Q: What does r²SCAN + one-dimensional multiphonon theory with HSE06 coupling give for substitutional Pb on the Hf site in monoclinic HfO2 (overall spin moment 0 μB when the defect charge is 0, 1 μB when it is -1) (remark: one charge is never the lowest (negative U); the host also self-traps holes; other routes probably dominate; such values missed their lab check badly, and real capture can be far faster)?
A: The hole capture cross-section σp at room temperature via direct multiphonon emission, defect charge q = -1 before capture is 1e-23 cm².

Q: What does r²SCAN + one-dimensional multiphonon theory with HSE06 coupling give for a N vacancy defect in Ga1 N1 (overall spin moment 0 μB when the defect charge is +3, 1 μB when it is +2) (remark: one charge is never the lowest (negative U); one charge would lose its carrier to a band; from an extrapolated curve; other routes probably dominate; such values missed their lab check badly, and real capture can be far faster)?
A: The σn (direct multiphonon, 300 K, q = +3) is 6.2e-20 cm².

Task: estimate the HSE06 + one-dimensional multiphonon theory result for substitutional Rh on the Si site in beta-Si3N4 (overall spin moment 2 μB when the defect charge is -1, 3 μB when it is -2) (remark: such values missed their lab check badly, and real capture can be far faster).
Answer: σn (direct multiphonon, 300 K, q = -1) 4.9e-23 cm², σn (direct multiphonon, 150 K, q = -1) 2e-24 cm², σn (direct multiphonon, 450 K, q = -1) 5e-22 cm², direct multiphonon rate coefficient for electron capture at room temperature into the defect with initial charge q = -1 6.8e-16 cm³/s and Eσ for electron capture near 300 K, initial charge state q = -1 0.14 eV

Q: What does DD-r²SCAN + one-dimensional multiphonon theory with HSE06 coupling give for F on C's site next to a vacancy of Si in 4H-SiC [P63mc] (on the hexagonal site of Si and the quasi-cubic site of C, net spin 2 μB at charge +1 and 1 μB at charge 0, in a metastable form at charge 0) (remark: other routes probably dominate; such values missed their lab check badly, and real capture can be far faster)?
A: The hole capture cross-section σp at room temperature via direct multiphonon emission, defect charge q = 0 before capture is 1.7e-24 cm².

Task: estimate the HISS + one-dimensional multiphonon theory with HSE06 coupling result for a defect pair of an O vacancy defect and antisite Ga on the Zn sublattice in Ga1 In1 O4 Zn1 [P2/m] (ordered cation arrangement, at the O site with 3 In and 1 Zn nearest neighbours, mean distance 2.12 Å, net magnetization 1 μB in charge state +2 and 0 μB in charge state +1, metastable structure in charge state +1) (remark: one charge is never the lowest (negative U); the pair isn't bound at some charges; one vibration describes it poorly; such values missed their lab check badly, and real capture can be far faster).
Answer: hole capture cross-section σp at room temperature via direct multiphonon emission, defect charge q = +1 before capture 4.5e-24 cm²

Task: estimate the DD-r²SCAN + one-dimensional multiphonon theory with HSE06 coupling result for an Ir interstitial defect in Si (overall spin moment 0 μB when the defect charge is +1, 1 μB when it is 0) (remark: the spin is unsure; from an extrapolated curve; such values missed their lab check badly, and real capture can be far faster).
Answer: hole capture cross-section σp at room temperature via direct multiphonon emission, defect charge q = 0 before capture 7.6e-15 cm²